α-cristobalite SiO2(101) with 4.9 single silanols per nm², band of the O-H stretch of hydrogen-bonded OH bonded to Hf and Si (one mode per cell) at the reacting site before the step O-HfCl3* + H2 → O-HfHCl2* + HCl (earlier: HfCl4 binds at O-H and loses Cl as HCl), 1.6 nm² cell by HSE06-D3(BJ) (remark: such values missed their lab check in r2SCAN+rVV10) → wave number (harmonic) 3656 1/cm